DFT results

1. Ba(O2)2 [C2/c]: DFT-r2SCAN magnetisation 0.32 T, spin polarisation at Fermi level -100 %
2. CuF$_6$Ni [R$\bar{3}$, no. 148]: r²SCAN+U magnetisation 0.13 T
3. CuF$_4$Pd [P2$_1$/c, no. 14]: r²SCAN+rVV10 magnetisation 0.15 T
4. iron monoboride [Cmcm, no. 63]: DFT-r2SCAN magnetisation 1.39 T, spin polarisation at Fermi level -48 % [measured: FeB (FeB type, Pnma): saturation moment per atom = 0.56 μB (bulk magnetic measurements)]
5. Ag$_2$F$_7$Mg$_2$ [Fd$\bar{3}$m, no. 227]: DFT-r2SCAN magnetisation 0.086 T, spin polarisation at Fermi level -100 %
6. U2IrC2 [I4/mmm]: DFT-r2SCAN magnetisation 0.40 T, spin polarisation at Fermi level 64 %
7. CrWO4 [Cmmm]: r²SCAN+U magnetisation 0.73 T
8. Eu$_2$O$_4$V [C2/m, no. 12]: r²SCAN+U magnetisation 1.93 T, spin polarisation at Fermi level 100 %
9. La$_5$O$_7$Se$_6$V$_3$ [Pmmn, no. 59]: DFT-r2SCAN magnetisation 0.12 T, spin polarisation at Fermi level 100 %
10. hexagonal barium cobaltite: r²SCAN+U magnetisation 0.18 T
11. F$_6$RhSr [P$\bar{1}$, no. 2]: DFT-r2SCAN magnetisation 0.11 T